formula; symmetry; functional; formation energy from the elements [eV atom⁻¹]
Sc2NiAl; Pmm2; SCAN+rVV10; -0.45
Hf2RuZn; Fm-3m; r²SCAN+D3(BJ)+SOC; -0.44
Hf2GaC; R-3m; r²SCAN+rVV10; -0.86
ScNi2Si2; I4/mmm; SevenNet-0 (machine-learned potential); -0.82
Rh4Pt; I4/m; MACE-MPA-0 (machine-learned potential); -0.02
Al4As3Bi; P-43m; PET-OMAD-S (machine-learned potential); -0.25
Ti2PtAuIn2; P-6m2; rSCAN; -0.47
ZrHfNi2Ge4; P4mm; DFT (PBEsol); -0.63